r²SCAN gives a Ga atom (bonded to 4 O; 2.94 Å from the defect) at an O vacancy holding two H (charge +2; as one H on metal and a hydroxyl; the missing O was bonded to 3 In and 1 Zn; nearest metals Zn at 1.9 Å, In at 2.1 Å, In at 2.2 Å, Ga at 3.7 Å and In at 3.8 Å) in amorphous InGaZnO_x (In/Ga/Zn molar ratio 2/1/2) (remark: not checked against measurements; a learned potential made the glass; without the cell's charged background, about 0.2 eV higher per unit of positive charge; with the core hole its sign may differ) an initial-state Ga 1s binding-energy shift (relative to its element's mean in the defect-free film) of -0.12 eV and an initial-state Ga 1s binding-energy shift (relative to the same atom without the defect) of -0.03 eV.
r²SCAN+rVV10//rev-vdW-DF2 gives surface-bound MoO$_3$ on the (321) facet of molybdenum (1.11 nm² cell) (remark: not checked against measurements; at best metastable in rev-vdW-DF2) a mean adsorption energy per adsorbate (negative if bound) (5.4 per nm²) of -7.08 eV.
r²SCAN+rVV10//rev-vdW-DF2 predicts that CCHCHC* → CHCHC* + C* over the Si-terminated hexagonal MoSi$_2$(10$\bar{1}$1) surface (remark: the same calculation in rev-vdW-DF2 missed its lab check) has an activation barrier from the adsorbed reactant of 1.35 eV.
r²SCAN+rVV10 predicts that a freestanding ZrO$_2$ membrane with (101) faces and 5 cation layers, derived from the tetragonal P42/nmc polymorph (indexed on a 3.6 × 3.6 × 5.2 Å cell, with 4 × (O added as a peroxide) on each face per 45 Å² cell) (remark: not checked against measurements; it may have no barrier to the lower form; only metastable) has a surface energy (mean of both faces, relative to the crystal and free O2 at 0 K) of 2.12 J/m2, an energy relative to the bulk monoclinic (P21/c) phase and free O2 at 0 K of 662.2 meV per cation, an energy change from the bare film (per O added as a peroxide, taking up O2, negative if favorable) of 0.467 eV, an energy above the lowest structure found for this film of 7 meV per cation, a magnitude of the difference between its faces' vacuum levels of 0.14 eV and a change in ionisation energy from the bare film (from the bulk band edge, mean of both faces) of 0.38 eV.
HSE gives Mn on Ti's site in rutile TiO2 (space group P42/mnm) (charge +1, spin 2, about C1 symmetry, nucleus: Ti with 6 O at 1.81 to 2.19 Å, 3.82 Å from the atom with the most spin, mean of 2 alike) (remark: not checked against measurements; a lower, rearranged state exists; the sign means little, as η is near 1) a quadrupole coupling eQVzz/h of ⁴⁷Ti of 23.8 MHz and a field-gradient asymmetry η of 1.
LAK on r²SCAN geometries predicts that an In atom (bonded to 6 O; 3.77 Å from the defect) (the lower in coupling of 2 such) at an O vacancy holding two H (charge 0; as two H on metals; the missing O was bonded to 2 In and 1 Zn; nearest metals Zn at 2.0 Å, In at 2.2 Å, In at 2.5 Å, Zn at 2.7 Å and In at 3.5 Å) in amorphous indium-zinc oxide (5:1 In:Zn) (remark: such values missed their lab check, which had only other elements; a learned potential made the glass; includes a lasting rearrangement of the glass) has a quadrupole coupling C_Q of ¹¹⁵In of -238 MHz.
ωB97M-V//ωB97X-D3(BJ) (ωB97X-V for some structures) gives the protolytic elimination of HCl from WCl$_6$ + H$_2$O$_2$ to form W(OOH)Cl$_5$ in the gas phase a Eckart tunneling factor at the highest transition state (100 °C) of 1.4, a Eckart tunneling factor at the highest transition state (200 °C) of 1.2, a Eckart tunneling factor at the highest transition state (300 °C) of 1.1 and a Eckart tunneling factor at the highest transition state (400 °C) of 1.1.
r²SCAN gives interstitial Cu at the Frank partial of vacancy type in Si (space group No. 227) (Burgers vector 1/3⟨111⟩, line along ⟨110⟩, fault plane (111), core structure: 5/7 ring, with every atom fourfold, one defect per 15.4 Å of line) (remark: this method missed its lab check) a binding energy to the dislocation (positive if they attract, charge +1) of 0.52 eV, a binding energy to the dislocation (positive if they attract, charge 0) of 0.83 eV and a binding energy to the dislocation (positive if they attract, charge -1) of 1.09 eV.
r²SCAN+rVV10 predicts that a Ni atom (in CHNiO2; bonded to 2 O and C, and to 2 O of the surface) of the adsorbed product of the step O-Ni(C5H5)* + HCOOH → O-Ni(O2CH)* + CpH (earlier: NiCp2 binds at O-H and loses Cp as CpH) on α-cristobalite SiO$_2$(101) slab with single (Q3) silanols at a coverage of 4.9 nm⁻² (coverage 0.61 per nm²) (remark: the product may have lower forms) has a shortest bond length Ni-O of 2.02 Å, a longest bond length Ni-O of 2.03 Å, a bond length Ni-C of 2.34 Å, a shortest bond length Ni-O (to the surface) of 1.80 Å, a longest bond length Ni-O (to the surface) of 2.07 Å and a height above the adsorbate-free surface's top heavy atom of 0.6 Å.
PBEsol on HSE06 geometries gives the Zn$_{\mathrm{i}}$ defect in Ge (at the measured lattice, charge +1, spin 1/2, about Td symmetry, nucleus: Ge with 4 Ge at 2.45 to 2.51 Å and 1 Zn at 2.57 Å, 2.57 Å from the atom with the most spin, mean of 4 alike) (remark: probably depends on the cell's size) a net spin on the atom (in its Voronoi cell) of 0.021 electrons.
HSE gives interstitial H near the interface of Al2O3 on As-terminated GaAs(001) (7.3 Å into the GaAs from interface 2, the lower As-terminated (001) face of GaAs against Al2O3, bonded to 1 As + 1 Ga at charge +1, bonded to 1 Ga at charge -1) (remark: one site in one model) a net spin moment (charge state 0) of 1 μB, a length of the H atom's shortest bond, to As (charge state 0) of 1.692 Å, an intrinsic atomic orbital (IAO) charge of the H atom (charge state 0) of -0.07 e and a largest Hirshfeld spin of one atom, on As (charge state 0) of 0.28 μB.
rev-vdW-DF2//r²SCAN+rVV10 gives a neutral O atom on Sb's site in bare GaSb(110) surface (1.58 nm² cell) (remark: r2SCAN+rVV10 missed its lab check; includes a rearrangement of the surface; the dopant has lost some of that site's bonds) a segregation energy from the sixth atomic layer to the top atomic layer (negative if favourable) of -1.10 eV, a segregation energy from the sixth atomic layer to the second atomic layer (negative if favourable) of -0.57 eV, a segregation energy from the sixth atomic layer to the third atomic layer (negative if favourable) of 0.04 eV and a segregation energy from the sixth atomic layer to the fourth atomic layer (negative if favourable) of -0.10 eV.
RPBE ΔSCF on r²SCAN+rVV10 geometries gives an N atom (bonded to 2 C and Si, and to Cu of the surface) of intact adsorbed trimethyl(pyrrolidino)silane on bare Cu(111) (coverage 0.67 per nm²) (remark: not checked against measurements) a core-level N 1s binding-energy shift (relative to N bonded to 2 C and Si in gaseous SiMe3(NC4H8), after adding the adsorbate-free surface's work function) of -0.07 eV.
HISS predicts that an O vacancy with added H near the interface of amorphous Al2O3 on amorphous SiO2 (5.2 Å into the amorphous Al2O3 from interface 1) (remark: one site in one model; a metastable level in HSE06; the glass itself may hold the carrier; the same calculation in HSE06 missed its lab check) has a transition level above valence band of amorphous Al2O3 (0/-1) of 5.54 eV.
r²SCAN+rVV10 gives a free-standing (011) film of 8 cation layers cut from polar orthorhombic (Pca21) Hf0.5Zr0.5O2 (polar axis c, Hf and Zr in alternate planes, with 4 H2O taken up on each face and 1 × (H⁺ taken off on the positive face and H⁺ added on the negative face) per 37 Å² cell) (remark: not checked against measurements; the bare film is only metastable; some molecules are loosely bound and turn easily; sensitive to the arrangement of H) a change in ionisation energy from the bare film (from the bulk band edge, mean of both faces) of 0.21 eV.
PBE0-D3(BJ)/SMD//B3LYP-D4 with no outer waters gives the aqueous conversion of [WO2(H2SiO4)(H3SiO4)(OH)(H2O)]²⁻ (distorted octahedral, singlet, ligand bound by 2 O, protonated at O ×5) to [WO3(H3SiO4)2]²⁻ (trigonal bipyramidal, singlet, ligand bound by 2 O, protonated at O ×6) (balanced by liquid water; ligand, in any protonation state: silicate) (remark: not checked against measurements) a standard Gibbs energy change at 25 °C of -10.5 kJ/mol.
r²SCAN-D4/SMD//B3LYP-D4 gives the silicon nitride wet-etch step in which aqueous H$_3$O⁺ breaks the Si-N bond of the model cluster Si(OH)$_3$-NHSiH$_3$ by acid hydrolysis (2 further explicit waters, etchant at 1 mol/L, associative path) (remark: this method missed its lab check) a Gibbs energy of the reactant complex relative to the separated reactants (25 °C) of 13.2 kJ/mol, a Gibbs energy of the first transition state relative to the separated reactants (Si-O forms, 25 °C) of 26.8 kJ/mol, a Gibbs energy of the intermediate relative to the separated reactants (adduct, 25 °C) of 8.6 kJ/mol, a Gibbs energy of the second transition state relative to the separated reactants (Si-N breaks and H transfer, 25 °C) of 31.1 kJ/mol and a Gibbs energy of the product complex relative to the separated reactants (25 °C) of -44.7 kJ/mol.
ωB97X-D3(BJ) predicts that the gas-phase reaction between Mo(N(CH$_3$)$_2$)4 and AlH$_3$ that forms MoH(N(CH$_3$)$_2$)3 and AlH$_2$(N(CH$_3$)$_2$) has a transition-state entropy at 298 K and 1 bar (relative to the separated reactants, singlet path, step 2 of 2) of -178.0 J/(mol K) and a zero-point contribution to the transition-state enthalpy (relative to the separated reactants, singlet path, step 2 of 2) of 19.4 kJ/mol.
r²SCAN predicts that an O atom (bonded to 2 In and 2 Ga at 1.99 to 2.32 Å) in amorphous In-Ga-Zn oxide (In:Ga:Zn = 3:1:1) (defect-free, quenched sample 8) (remark: such values missed their lab check; a learned potential made the glass) has a quadrupole coupling C_Q of ¹⁷O of -2.41 MHz and a field-gradient asymmetry η of 0.18.
r²SCAN+rVV10 predicts that a 2-atom Fe cluster on monolayer MoTe2 (lowest heaped or upright form) (remark: an atom lies within the surface) has a shortest Fe-Fe distance within the cluster of 2.47 Å, a shortest distance to a surface Mo atom of 2.38 Å, a net Bader charge on the cluster of 0.48 e, a net Hirshfeld spin moment on the cluster of 5.4 μB and an adhesion energy against the free cluster frozen in this shape (positive if bound) of 3.14 eV.
HSE06 on r²SCAN geometries gives an O atom (bonded to 3 In and 1 Ga; 3.29 Å from the defect) at interstitial H (charge -1; as a hydroxyl; nearest metals In at 2.6 Å, In at 2.6 Å, Ga at 2.8 Å, Ga at 2.9 Å and In at 2.9 Å) in amorphous indium-gallium oxide (2:1 In:Ga) (remark: such values missed their lab check; a learned potential made the glass; it may ionize in a larger cell; metals trap two of the electrons, and in HSE06 such forms are almost never as stable as charge +1; includes a lasting rearrangement of the glass; the sign means little, as η is near 1) a quadrupole coupling C_Q of ¹⁷O of 3.08 MHz.
harmonic transition-state theory on RPBE//rev-vdW-DF2 gives the surface step Al(CH$_3$)$_2$ClI* + ZrI$_3$* → Zr(CH$_3$)I$_3$* + Al(CH$_3$)ClI* at the Al-terminated (110) facet of D0_23-type ZrAl$_3$ (remark: the barrier may be too low, as DFT didn't follow the whole path) a log10 of the forward rate constant in s⁻¹ (200 °C, per site at unit coverages) of -2.0, a log10 of the forward rate constant in s⁻¹ (300 °C, per site at unit coverages) of 0.5, a log10 of the forward rate constant in s⁻¹ (400 °C, per site at unit coverages) of 2.1 and a log10 of the backward rate constant in s⁻¹ (300 °C, per site at unit coverages) of -1.0.
HSE gives V$_{\mathrm{Hf}}$-Si$_{\mathrm{Hf}}$ in hafnon (HfSiO$_4$) (in its lowest form at each charge) (remark: the supercell may bias an open shell's anisotropy; not checked against measurements) a slope of the formation energy with tensile biaxial strain in the (001) plane (charge 0) of 23 meV/%, a slope of the formation energy with tensile strain under uniaxial stress along [100] (charge 0, minimum over orientations) of -37 meV/% and a slope of the formation energy with tensile strain under uniaxial stress along [100] (charge 0, maximum over orientations) of 59 meV/%.
r²SCAN+rVV10 predicts that a 2-atom Pd cluster on monolayer 1T-HfS2 (lowest form found, unreacted with the surface) (remark: this method missed its lab check; rests on an intact structure that is metastable against reacting with the surface; this method wrongly makes the bulk metal magnetic) has an energy per atom relative to the bulk metal of 1.05 eV.
PBEsol + non-self-consistent spin-orbit coupling on rescaled r²SCAN geometries gives a freestanding [0001]-oriented nanowire, 0.87 nm in diameter, of NbSi$_2$ (space group No. 180) (27 atoms per repeat, as Nb9Si18, 300 K, current along the wire) (remark: not checked against measurements; partly reconstructed from the ideal cut; functionals differ widely on its moments; very sensitive to the Fermi level) a ballistic conductance (Fermi level shifted by -0.2 eV) of 1.49 G₀, a ballistic conductance (Fermi level shifted by -0.1 eV) of 0.753 G₀, a ballistic conductance (Fermi level shifted by +0.1 eV) of 1.70 G₀ and a ballistic conductance (Fermi level shifted by +0.2 eV) of 2.21 G₀.
r²SCAN predicts that an excess Li atom in non-crystalline Ti$_{42}$Si$_8$N$_{50}$ (relaxed from the largest voids, mean over sites) (remark: this method missed its lab check; a learned potential made the glass; the glass settled further at some sites; single hops understate the barrier to diffusion) has a barrier of the easiest single hop of 1.31 eV and a solution energy at the easiest hop's saddle (against bulk Li) of 0.28 eV.
transition-state theory on ωB97M-V//r²SCAN+rVV10 predicts that the reaction Ga(C2H5)3(g) → Ga(C2H5)2* + C2H5* (dissociative adsorption; Ga(C2H5)2 goes to the As atom and C2H5 to the In atom) at two bonded surface atoms (bare In and bare As) on clean InAs(110) (1.57 nm² cell) (remark: r2SCAN+rVV10 missed its lab check on barriers; a higher saddle may lie on the way; a lower path may exist) has a log10 of the rate constant of crossing the barrier in s⁻¹ (from the adsorbed state, 400 °C) of 8.2, a log10 of the rate constant of crossing the barrier in s⁻¹ (from the adsorbed state, 550 °C) of 8.9 and a log10 of the rate constant of crossing the barrier in s⁻¹ (from the adsorbed state, 700 °C) of 9.4.
LDA on r²SCAN+rVV10 geometries gives a shorted capacitor of wurtzite Ga0.67Sc0.33N (0001) between Ti-ended TiC(111) electrodes (8 cation planes thick, ordered alloy with zigzag chains of the rarer cation, rock-salt TiC strained to fit the film, single domain) (remark: the same calculation in r2SCAN+rVV10 missed its lab check; the electrode is strained by up to 6.3%; an interface reacted; rough, as the potential in the film isn't linear; includes any change in the interface's bonding) a change in the electron barrier on polarization switching (pointing away from the electrode minus toward it) of 0.42 eV.
r²SCAN-D4//ωB97X-D3(BJ) predicts that the gas-phase oxidative addition Rh(EtCp) + PH3 → RhH(EtCp)(PH2) (remark: the same calculation in ωB97M-V missed its lab check on activation energies) has a transition-state enthalpy at 298 K (relative to the separated reactants, triplet path, step 2 of 2) of -169.1 kJ/mol.
HSE gives iron atom replacing zirconium in a free-standing 1T-ZrS$_2$ monolayer a most stable charge with Fermi level in mid gap of -1 e, a highest stable charge of 1 e and a lowest stable charge of -2 e.
LAK on r²SCAN geometries predicts that a Ga atom (bonded to 4 O; 3.62 Å from the defect) at an O vacancy (charge 0; the missing O was bonded to 3 In and 1 Zn; nearest metals Zn at 1.7 Å, In at 2.0 Å, In at 2.2 Å, In at 2.8 Å and Zn at 3.0 Å) in amorphous InGaZnO_x (In/Ga/Zn molar ratio 5/1/3) (remark: such values missed their lab check; a learned potential made the glass; it may ionize in a larger cell) has a quadrupole coupling C_Q of ⁷¹Ga of -20.8 MHz.
RPBE on rescaled r²SCAN geometries gives boron trapped by the silicon vacancy in Pd$_2$Si (space group No. 189) (the lowest of the inequivalent Si sites, B next to 9 Pd) (remark: not checked against measurements; includes the vacancy's move to another kind of site) a binding energy of interstitial B to the vacancy (positive if they attract, without zero-point energy) of 1.33 eV and a binding energy of interstitial B to the vacancy (positive if they attract, with zero-point energy from r2SCAN) of 1.36 eV.